Computed values

3R-MoS2 in R3m, sheet, 1 layer | LDA | mh* (harmonic average over directions): 0.566 m0
Ge₂Sb₄Se₃Te₅ in Cm, No. 8, two-dimensional structure, 1-layer-thick film | rev-vdW-DF2 | mh* (harmonic average over directions): 0.396 m0